{"formula": "YMgAu₂", "sg": "Fm-3m, No. 225", "case": "(110)-oriented surface, outermost layer YMgAu₂, subsurface YMgAu₂", "xc": "r²SCAN", "outer atoms move out from slab middle (Y) [Å]": 0.08, "outer atoms move out from slab middle (Mg) [Å]": -0.09, "outer atoms move out from slab middle (Au) [Å]": -0.13}
{"formula": "La₂Rh₆B", "sg": "Fm-3m, No. 225", "case": "(110)-oriented surface, outermost layer a half layer of Rh, subsurface La₂Rh₂B", "xc": "r²SCAN", "outer atoms move out from slab middle (Rh) [Å]": -0.40}
{"formula": "BaNi2Si", "sg": "Pmmn", "case": "(011) surface, ending in Ba over Ni", "xc": "r²SCAN", "outer atoms move out from slab middle (Ba) [Å]": -0.02}
{"formula": "AgCu₂O₂(SO₄)₂", "sg": "C2/m, No. 12", "case": "(10-1)-oriented surface, outermost layer a half layer of Ag, subsurface O", "xc": "r²SCAN", "outer atoms move out from slab middle (Ag) [Å]": -2.28}
{"formula": "RuGa₂", "sg": "Fddd, No. 70", "case": "(010)-oriented surface, outermost layer Ga, subsurface Ru", "xc": "r²SCAN", "outer atoms move out from slab middle (Ga) [Å]": -0.08}
{"formula": "AlB2-type niobium diboride", "sg": "P6/mmm, No. 191", "case": "(10-10)-oriented surface, outermost layer a half layer of Nb, subsurface B", "xc": "r²SCAN", "outer atoms move out from slab middle (Nb) [Å]": -0.21}
{"formula": "Sr₂Ta₂O₇ (strontium pyrotantalate)", "sg": "Cmcm, No. 63", "case": "(110)-oriented surface, outermost layer SrO, subsurface O", "xc": "r²SCAN", "outer atoms move out from slab middle (Sr) [Å]": -0.17, "outer atoms move out from slab middle (O) [Å]": -0.01}
{"formula": "Sr₆CaZr(BO₃)₆", "sg": "R-3, No. 148", "case": "(11-20)-oriented surface, outermost layer O, subsurface a half layer of Sr and Sr", "xc": "r²SCAN", "outer atoms move out from slab middle (O) [Å]": -0.05}
{"formula": "Ge₂Sb₂Se₅", "sg": "P-3m1, No. 164", "case": "(0001)-oriented surface, outermost layer Se, subsurface Sb", "xc": "r²SCAN+rVV10", "outer atoms move out from slab middle (Se) [Å]": 0.00}
{"formula": "SrZn2Sn2", "sg": "P21/m", "case": "(100) surface, ending in Sn over SrZnSn", "xc": "r²SCAN", "outer atoms move out from slab middle (Sn) [Å]": 0.10}
{"formula": "LaIrO3", "sg": "Pnma", "case": "(010) surface, ending in half a plane of Ir over O", "xc": "r²SCAN", "outer atoms move out from slab middle (Ir) [Å]": -0.30}
{"formula": "hexagonal lanthanum oxide", "case": "(0001)-oriented surface, outermost layer O, subsurface La", "xc": "r²SCAN", "outer atoms move out from slab middle (O) [Å]": -0.05}
{"formula": "karelianite (vanadium sesquioxide)", "case": "(01-12)-oriented surface, outermost layer O, subsurface V", "xc": "r²SCAN", "outer atoms move out from slab middle (O) [Å]": -0.06}
{"formula": "Rb₂TeSe₂", "sg": "Cmc2₁, No. 36", "case": "(110)-oriented surface, outermost layer Rb, subsurface Se and Te", "xc": "r²SCAN+rVV10", "outer atoms move out from slab middle (Rb) [Å]": -0.04}
{"formula": "SrAg₂NiF₆", "sg": "P2₁/c, No. 14", "case": "(010)-oriented surface, outermost layer F, subsurface F and AgF", "xc": "r²SCAN+U", "outer atoms move out from slab middle (F) [Å]": -0.52}
{"formula": "Al₂BiSb", "sg": "I-42d, No. 122", "case": "(101)-oriented surface, outermost layer a half layer of Al, subsurface Bi", "xc": "r²SCAN+rVV10", "outer atoms move out from slab middle (Al) [Å]": -2.00}
{"formula": "3R-AgScO₂", "case": "(01-15)-oriented surface, outermost layer a half layer of Ag, subsurface O", "xc": "r²SCAN", "outer atoms move out from slab middle (Ag) [Å]": -0.64}
{"formula": "Th2Au", "sg": "I4/mcm", "case": "(211) surface, ending in Au over Th", "xc": "r²SCAN", "outer atoms move out from slab middle (Au) [Å]": -0.15}
{"formula": "SnS2", "sg": "P63/mmc", "case": "(0001) surface, ending in S over Sn", "xc": "r²SCAN+rVV10", "outer atoms move out from slab middle (S) [Å]": 0.01}
{"formula": "Ag₆GeO₄(SO₄)", "sg": "I4₁/amd, No. 141", "case": "(001)-oriented surface, outermost layer a half layer of Ag, subsurface 2 O", "xc": "r²SCAN", "outer atoms move out from slab middle (Ag) [Å]": -0.28}
{"formula": "Hf3NbC4", "sg": "R-3m", "case": "(01-12) surface, ending in half a plane of Hf over 2 C", "xc": "r²SCAN", "outer atoms move out from slab middle (Hf) [Å]": -0.14}
{"formula": "Mn₃ZnC", "sg": "Pm-3m, No. 221", "case": "(110)-oriented surface, outermost layer a half layer of Mn, subsurface MnZnC", "xc": "r²SCAN", "outer atoms move out from slab middle (Mn) [Å]": -0.31}
{"formula": "Bi₂GeTe₄", "sg": "R-3m, No. 166", "case": "(0001)-oriented surface, outermost layer Te, subsurface Bi", "xc": "r²SCAN+rVV10", "outer atoms move out from slab middle (Te) [Å]": 0.00}
{"formula": "ZrRhSn", "sg": "P-62c", "case": "(10-10) surface, ending in Zr over Zr and 2 Rh", "xc": "r²SCAN", "outer atoms move out from slab middle (Zr) [Å]": -0.32}